Computed values

Y4ZrCu [P4/mmm], on the lattice of Sc4ZrCu; r2SCAN; resistivity times mean free path, ρλ (along c) 24.14 10⁻¹⁶ Ω m²
AgInCl3Br [P1, no. 1]; SevenNet-0+D3(BJ) (machine-learned potential); lowest optical phonon at the zone centre (negative if imaginary) 30.36 cm⁻¹
TaMo [Fd-3m]; PBEsol+SOC; theoretical band gap 0.00 eV
ordered W0.75Mo0.25Ta2 [Immm, no. 71], under 4 GPa; PET-OMAD-S (machine-learned potential); lowest optical phonon at the zone centre (negative if imaginary) 85.10 cm⁻¹
Ag5ScF8 [C2/m]; r2SCAN (remark: without LO-TO splitting); highest zone-center phonon 475 cm⁻¹
BaAu2In [R-3m, no. 166]; PBEsol (remark: without LO-TO splitting); highest zone-center phonon 147 cm⁻¹
TaAu4 [I4/m, no. 87]; HSE06; density of states within about 0.2 eV of the Fermi level 0.509 states/eV per atom
ScAg3As2O8 [C2/m, no. 12], under 6 GPa; HSE06; lattice constant a 8.959 Å; lattice constant b 5.647 Å; lattice constant c 7.096 Å; density 5.992 g/cm³; mean distance to the nearest neighbour 1.819 Å; shortest distance from Sc to its first shell of neighbours 2.082 Å
TaReS3Te [P3m1, no. 156]; r2SCAN+D3(BJ) (remark: doubtful); bulk modulus 50 GPa
Sr2Ca4Te3Se3 [C2/m, no. 12]; r2SCAN; mean electronic relative permittivity 5.352; long-wavelength refractive index (mean over directions) 2.313
BeHgS2 [P-4m2, no. 115], uniaxially strained by -0.75% along [001]; r2SCAN; lattice constant a 3.723 Å; lattice constant c 5.637 Å; density 5.818 g/cm³; mean distance to the nearest neighbour 2.253 Å; shortest distance from Hg to its first shell of neighbours 2.540 Å; longest distance from Hg to its first shell of neighbours 2.540 Å
In5Al2As5Sb2 [R3m]; LDA; volume 27.8 Å³ per atom
BaCuZnSn [R3m]; SevenNet-0 (machine-learned potential); formation energy -0.32 eV per atom
YInO3 (yttrium indate) [Pna21, no. 33]; HSE06; theoretical smallest direct gap 4.226 eV
NbVFe [Imma], -1.2% biaxial strain in the (010) plane; r2SCAN; longest distance from Nb to its first shell of neighbours 3.061 Å; strain normal to the (010) plane 0.932 %
PdAuAgIn [I-4m2]; HISS; elastic Debye temperature 185.6 K
ZnAl2SnAs4 [I-42m, no. 121]; PET-OMAD-S (machine-learned potential); volume 24.0 Å³ per atom
CaSc2ZrO6 [R3, no. 146], shear strain of +1.2% between the [11-20] and [0001] directions; r2SCAN; static dielectric constant 17.5
RuCu2Al4 [I4/mmm, no. 139]; r2SCAN; density of states within about 0.2 eV of the Fermi level 0.445 states/eV per atom
Zr2N2O [I4/mmm, no. 139], biaxially strained by +1.6% in the (001) plane; PBEsol; energy relative to the unstrained cell 5.449 meV/atom; mean in-plane stress, positive in tension 3.126 GPa
Zr3Pt4Sb4 [I-42m]; BLYP (remark: doubtful: it includes the strain energy of another functional's geometry); formation energy -0.83 eV per atom
La3H2FCl6 [Cm, no. 8]; SevenNet-l3i5+D3(BJ) (machine-learned potential); formation energy -2.35 eV per atom
HfZrTi2Ni4Ge4 [Pm], +2.25% shear strain between [010] and [001]; HSE06; lowest optical phonon at the zone centre (negative if imaginary) 113.9 cm⁻¹
B2NP [Pmn21]; GLLB-SC; theoretical band gap 0.70 eV
MgAu2S4 [I41/a, no. 88]; HSE06; density 6.730 g/cm³; mean distance to the nearest neighbour 2.387 Å; lattice constant a 6.714 Å; lattice constant c 11.96 Å; mean distance from S to its 2 nearest neighbours 2.356 Å
Ag3AlGa2O6 [C2/m, no. 12], uniaxial ε_[001] = +2%, ε_⊥ = 0; PBEsol (remark: doubtful); static dielectric constant 11.5
V2TaSn [Cmcm, no. 63], biaxially strained by -2.25% in the (001) plane; PBEsol; volume 15.4 Å³ per atom
LuNi2B2C (lutetium nickel borocarbide) [I4/mmm, no. 139], uniaxially strained by +0.5% along [001]; r2SCAN; volume 10.4 Å³ per atom
CaPbC4N4S4 [C2]; PBEsol; formation energy -0.15 eV per atom
Ti5Pt3 [P4/mmm]; PET-OMat-S (machine-learned potential); volume 16.0 Å³ per atom
Ga2Al2PSb3 [Fmm2]; WC; theoretical band gap 0.43 eV
NbPt2Ni [C2/m, no. 12]; r2SCAN; density 15.38 g/cm³; mean distance to the nearest neighbour 2.742 Å; mean distance from Nb to its 12 nearest neighbours 2.745 Å